Calculated properties

formula; space group; case; functional; magnetization M [Bohr magnetons per atom]
Nb4V2Ge5; #72; -; GGA-PBE; 0.0
Heusler MnRu2Si; -; +1.5% isotropic strain within the (001) plane; RPBE; 0.8